DFT results

At the ωB97M-V/SMD//B3LYP-D4 level, H3PO4 attack on a Ga(OH)2(H2O)-AsH2 cluster representing GaAs with Ga–As bond rupture in aqueous medium (6 additional explicit water molecules, 1 M etchant, pathway in which the metal first binds the incoming group) (remark: this method missed its lab check; a structure keeps a stray imaginary mode; includes the metal's uptake of water; the metal may hold too few waters) shows an electronic energy of the post-reactive complex measured from the reactants at infinite separation of -85.7 kJ mol⁻¹. At the ωB97M-V/SMD//B3LYP-D4 level, the rupture of the Si–N bond of Si(NHSiH3)2F-NHSiH3 (a model cluster for silicon nitride) by a water molecule with the aid of the F⁻ anion in aqueous solution (3 additional explicit water molecules, 1 M etchant, associative mechanism) (remark: this method missed its lab check) shows an electronic energy of the post-reactive complex measured from the reactants at infinite separation of -72.5 kJ mol⁻¹. At the ωB97M-V/SMD//B3LYP-D4 level, the reaction of Si(NH2)3-NH2 (Si3N4 cluster model) with two HF in water to break the Si–N bond (3 more waters included explicitly, 1 mol dm⁻³ etchant with its components already associated, proceeds associatively) (remark: this method missed its lab check) shows an electronic energy of the post-reactive complex measured from the reactants at infinite separation of -205.9 kJ mol⁻¹. According to ωB97M-V/SMD//B3LYP-D4, the aqueous cleavage of the Si-Si bond of SiH2(OH)-SiH2PH2 (a cluster model of phosphorus-doped silicon) by HF2⁻ (3 additional explicit water molecules, 1 M etchant, associative mechanism) (remark: this method missed its lab check) has an electronic energy of the post-reactive complex measured from the reactants at infinite separation of -168.6 kJ mol⁻¹. At the ωB97M-V/SMD//B3LYP-D4 level, the aqueous cleavage of the Si-O bond of Si(OSiH3)2(OH)-OSiH3 (a cluster model of SiO2) by NH2OH (by its O) (3 further explicit waters, etchant at 1 mol/L, associative path) (remark: this method missed its lab check) shows an electronic energy of the post-reactive complex measured from the reactants at infinite separation of -16.7 kJ mol⁻¹. At the ωB97M-V/SMD//B3LYP-D4 level, attack by HF2⁻(aq) on the SiON model cluster Si(OSiH3)2(NH2)-OSiH3 with rupture of the Si–O bond (3 additional explicit water molecules, 1 M etchant, associative mechanism) (remark: this method missed its lab check) shows an electronic energy of the post-reactive complex measured from the reactants at infinite separation of -102.2 kJ mol⁻¹. At the ωB97M-V/SMD//B3LYP-D4 level, Si-O cleavage by aqueous HF/H3PO4 in a Si(OSiH3)2(OH)-OSiH3 cluster representing SiO2 (3 more waters included explicitly, 1 mol dm⁻³ etchant with its components already associated, proceeds associatively) (remark: this method missed its lab check) shows an electronic energy of the post-reactive complex measured from the reactants at infinite separation of -48.9 kJ mol⁻¹. At the ωB97M-V/SMD//B3LYP-D4 level, the wet-etch step in which aqueous HF2⁻ breaks the Si-Ge bond of the SiGe cluster model SiH2(OH)-GeH3 (3 additional explicit water molecules, 1 M etchant, associative mechanism) (remark: this method missed its lab check) shows an electronic energy of the post-reactive complex measured from the reactants at infinite separation of -154.1 kJ mol⁻¹. At the ωB97M-V/SMD//B3LYP-D4 level, the aqueous cleavage of the Si-O bond of SiF-O at a corner of the cage Si4O6, whose other corners bear H (a cluster model of SiO2) by water (+3 explicit H2O, pure H2O, associative) (remark: this method missed its lab check) shows an electronic energy of the post-reactive complex measured from the reactants at infinite separation of -109.6 kJ mol⁻¹. According to ωB97M-V/SMD//B3LYP-D4, the wet-etch step in which aqueous H2F3⁻ breaks the Si-O bond of the SiO2 cluster model Si(OH)2F-OSi(OH)3 (3 additional explicit water molecules, 1 M etchant, associative mechanism) (remark: this method missed its lab check) has an electronic energy of the post-reactive complex measured from the reactants at infinite separation of -106.1 kJ mol⁻¹. According to ωB97M-V/SMD//B3LYP-D4, the aqueous cleavage of the Si-O bond of Si(OH)F2-OSiH3 (a cluster model of SiO2) by water (helped by H2SO4) (3 further explicit waters, etchant at 1 mol/L, its parts already together, associative path) (remark: this method missed its lab check) has an electronic energy of the post-reactive complex measured from the reactants at infinite separation of -21.9 kJ mol⁻¹. At the ωB97M-V/SMD//B3LYP-D4 level, the aqueous cleavage of the Si-Si bond of SiH3-SiH3 (a cluster model of silicon) by OH⁻ with N(CH3)4⁺ (3 more waters included explicitly, 1 mol dm⁻³ etchant with its components already associated, proceeds associatively) (remark: this method missed its lab check) shows an electronic energy of the post-reactive complex measured from the reactants at infinite separation of -128.7 kJ mol⁻¹. At the ωB97M-V/SMD//B3LYP-D4 level, the wet-etch step in which aqueous HF2⁻ breaks the Sc-N bond of the ScN cluster model Sc(OH)2(H2O)-NHSc(OH)2(H2O) (3 additional explicit water molecules, 1 M etchant, pathway in which the metal first binds the incoming group) (remark: this method missed its lab check; includes the metal's uptake of water; the metal may hold too few waters; forms with a further bridge, which can be much lower, were left out) shows an electronic energy of the post-reactive complex measured from the reactants at infinite separation of -264.0 kJ mol⁻¹. At the ωB97M-V/SMD//B3LYP-D4 level, the H3PO4-assisted hydrolysis of the Si–F bond in Si(OH)3-F in aqueous solution (3 additional explicit water molecules, 1 M etchant, associative mechanism) (remark: this method missed its lab check) shows an electronic energy of the post-reactive complex measured from the reactants at infinite separation of -18.0 kJ mol⁻¹. At the ωB97M-V/SMD//B3LYP-D4 level, the aqueous cleavage of the Si-F bond of Si(OSiH3)3-F (a cluster model of fluorinated SiO2) by water (helped by NH4⁺) (3 further explicit waters, etchant at 1 mol/L, associative path) (remark: this method missed its lab check) shows an electronic energy of the post-reactive complex measured from the reactants at infinite separation of -20.9 kJ mol⁻¹. At the ωB97M-V/SMD//B3LYP-D4 level, the aqueous cleavage of the Si-Si bond of Si(SiH3)(SnH3)(OH)-SiH3 (a cluster model of SiGeSn) by OH⁻ (3 further explicit waters, etchant at 1 mol/L, associative path) (remark: this method missed its lab check) shows an electronic energy of the post-reactive complex measured from the reactants at infinite separation of -160.9 kJ mol⁻¹. According to ωB97M-V/SMD//B3LYP-D4, the breaking of the silicon-silicon bond in SiH2(OH)-SiF3 (a molecular model of silicon) by the OH⁻ ion in water (3 additional explicit water molecules, 1 M etchant, associative mechanism) (remark: this method missed its lab check) has an electronic energy of the post-reactive complex measured from the reactants at infinite separation of -179.8 kJ mol⁻¹. At the ωB97M-V/SMD//B3LYP-D4 level, Si–Si bond rupture in aqueous medium with F⁻ as the etching species (silicon represented by the cluster SiH2(OH)–SiH(SiH3)2) (3 additional explicit water molecules, 1 M etchant, associative mechanism) (remark: this method missed its lab check) shows an electronic energy of the post-reactive complex measured from the reactants at infinite separation of -123.3 kJ mol⁻¹. According to ωB97M-V/SMD//B3LYP-D4, acetic acid-induced Ga–P scission in Ga(OH)2(H2O)-PH2 (a cluster mimicking GaP) in aqueous medium (3 additional explicit water molecules, 1 M etchant, pathway in which the metal first binds the incoming group) (remark: this method missed its lab check; includes the metal's uptake of water; the metal may hold too few waters) has an electronic energy of the post-reactive complex measured from the reactants at infinite separation of -71.9 kJ mol⁻¹. At the ωB97M-V/SMD//B3LYP-D4 level, H3PO4 attack on a TiF3-OTi(OH)3 cluster representing TiO2 with Ti–O bond rupture in aqueous medium (3 additional explicit water molecules, 1 M etchant, pathway in which the metal first binds the incoming group) (remark: this method missed its lab check; includes the metal's uptake of water; the metal may hold too few waters; forms with a further bridge, which can be much lower, were left out) shows an electronic energy of the post-reactive complex measured from the reactants at infinite separation of -70.4 kJ mol⁻¹. At the ωB97M-V/SMD//B3LYP-D4 level, the aqueous reaction of H3PO4 with the Al-silicate model cluster [Al(OH)3-OSi(OH)3]⁻ to break the Al-O bond (3 additional explicit water molecules, 1 M etchant, pathway in which the metal first binds the incoming group) (remark: this method missed its lab check; includes the metal's uptake of water; the metal may hold too few waters; forms with a further bridge, which can be much lower, were left out) shows an electronic energy of the post-reactive complex measured from the reactants at infinite separation of -96.8 kJ mol⁻¹. According to ωB97M-V/SMD//B3LYP-D4, the aqueous cleavage of the Ge-N bond of Ge(OH)3-NHGe(OH)3 (a cluster model of the oxidised surface of a nitride of Ge) by HF2⁻ (3 further explicit waters, etchant at 1 mol/L, associative path) (remark: this method missed its lab check) has an electronic energy of the post-reactive complex measured from the reactants at infinite separation of -101.6 kJ mol⁻¹. At the ωB97M-V/SMD//B3LYP-D4 level, aqueous-phase Si–O bond scission via O-attack of NH2OH on the SiO2 model cluster Si(OH)3-OSiH3 (3 additional explicit water molecules, 1 M etchant, associative mechanism) (remark: this method missed its lab check) shows an electronic energy of the post-reactive complex measured from the reactants at infinite separation of -16.7 kJ mol⁻¹. According to ωB97M-V/SMD//B3LYP-D4, the aqueous Si-Si cleavage reaction between HF and the Si(SiH3)2(OH)-SiH3 cluster model of silicon (6 additional explicit water molecules, 1 M etchant, associative mechanism) (remark: this method missed its lab check) has an electronic energy of the post-reactive complex measured from the reactants at infinite separation of -135.8 kJ mol⁻¹. According to ωB97M-V/SMD//B3LYP-D4, the aqueous cleavage of the Si-N bond of Si(OH)3-N(SiH3)2 (a cluster model of silicon nitride) by HF2⁻ with NH4⁺ (3 further explicit waters, etchant at 1 mol/L, its parts already together, associative path) (remark: this method missed its lab check) has an electronic energy of the post-reactive complex measured from the reactants at infinite separation of -81.7 kJ mol⁻¹. At the ωB97M-V/SMD//B3LYP-D4 level, Si(OH)3–OSiH3 + H2O (aqueous Si–O cleavage, SiO2 cluster model) (+4 explicit H2O, pure H2O, associative) (remark: this method missed its lab check) shows an electronic energy of the post-reactive complex measured from the reactants at infinite separation of -38.3 kJ mol⁻¹. At the ωB97M-V/SMD//B3LYP-D4 level, SiH(SiH3)2–GeH3 + H2O (aqueous Si–Ge cleavage, SiGe cluster model) (3 additional explicit water molecules, pure water, direct pathway without an adduct) (remark: this method missed its lab check) shows an electronic energy of the post-reactive complex measured from the reactants at infinite separation of -54.9 kJ mol⁻¹. At the ωB97M-V/SMD//B3LYP-D4 level, Si–O bond cleavage in Si(OH)F2-OSiH3 (a cluster model of SiO2) by H2O2 in aqueous solution with the reagent's O–O bond left intact (3 additional explicit water molecules, 1 M etchant, associative mechanism) (remark: this method missed its lab check) shows an electronic energy of the post-reactive complex measured from the reactants at infinite separation of -6.2 kJ mol⁻¹. At the ωB97M-V/SMD//B3LYP-D4 level, the aqueous cleavage of the Si-O bond of Si(CH=CH2)(OH)2-OSiH3 (a cluster model of a low-k film or a silane's monolayer) by water (helped by H3PO4) (3 additional explicit water molecules, 1 M etchant, associative mechanism) (remark: this method missed its lab check) shows an electronic energy of the post-reactive complex measured from the reactants at infinite separation of -27.0 kJ mol⁻¹. At the ωB97M-V/SMD//B3LYP-D4 level, the Si–H bond-breaking reaction of Si(OSiH3)2(SiH3)–H, a cluster model for native SiO_x on Si, with HF2⁻(aq) (3 additional explicit water molecules, 1 M etchant, associative mechanism) (remark: this method missed its lab check) shows an electronic energy of the post-reactive complex measured from the reactants at infinite separation of -144.1 kJ mol⁻¹. According to ωB97M-V/SMD//B3LYP-D4, the aqueous cleavage of the Ga-O bond of Ga(OH)2(H2O)-OIn(OH)2(H2O) (a cluster model of an oxide of In, Ga, Zn or Sn, such as IGZO or ITO) by oxalic acid (3 further explicit waters, etchant at 1 mol/L, a path on which the metal first binds the new group) (remark: this method missed its lab check; includes the metal's uptake of water; the metal may hold too few waters; forms with a further bridge, which can be much lower, were left out) has an electronic energy of the post-reactive complex measured from the reactants at infinite separation of -105.8 kJ mol⁻¹. According to ωB97M-V/SMD//B3LYP-D4, the aqueous oxidation of the Si-Si bond of SiH2(OH)-SiH(SiH3)2 (a cluster model of silicon) by H2O2 (3 further explicit waters, etchant at 1 mol/L, multistep oxidation) (remark: this method missed its lab check) has an electronic energy of the post-reactive complex measured from the reactants at infinite separation of -554.9 kJ mol⁻¹.